Computed values

Q: What does SevenNet-l3i5 (machine-learned potential) give for 6H hexagonal perovskite Ba$_{3}$SrTa$_{2}$O$_{9}$ ((0001) in-plane biaxial strain of +2.4%)?
A: The strain energy E$_{s}$ is 9.301 meV/atom and the average in-plane stress (σ$_{xx}$ + σ$_{yy}$)/2 (tensile > 0) is 3.539 GPa.